amorphous-phase InGaZnO4, O atom (neighbours Ga at 1.81 Å (which has 4 O), Zn at 1.96 Å (4 O), In at 2.00 Å (4 O); 2.56 Å from the defect) at an O vacancy (charge +2; the missing O was bonded to 2 In and 1 Zn; nearest metals In at 2.0 Å, In at 2.1 Å, Zn at 2.8 Å, Zn at 3.5 Å and Ga at 3.6 Å)
functional: HSE06 on r²SCAN geometries
remark: such values missed their lab check; a learned potential made the glass; includes a lasting rearrangement of the glass; the sign means little, as η is near 1
C_Q (e²qQ/h) of ¹⁷O: -5.69 MHz
EFG asymmetry parameter η: 1